IrAl (CsCl prototype), Σ3 (112)[1-10] symmetric tilt grain boundary, Ti on Al site, one solute atom per 0.88 nm² | RPBE (remark: not checked against measurements) | Rice-Wang change in the work of separation per solute atom (negative if embrittling) (solute left where the cleavage finds it): 0.35 eV
Co at the coincidence boundary between Ru (0001) and hexagonal wurtzite AlN (000-1) terminated by N, one solute atom per 0.76 nm², matched at 4:3 surface cells, rotated by 30°, AlN strained by 0.5% and 0.5% | r2SCAN (remark: this method missed its lab check; an idealized interface, with no sites tried inside the AlN; includes a transfer of charge that parted faces wouldn't have) | Rice-Wang change in the work of separation per solute atom (negative if embrittling) (solute on the AlN fracture surface): -1.06 eV | change in the work of separation per area (solute on the AlN fracture surface): -0.22 J/m²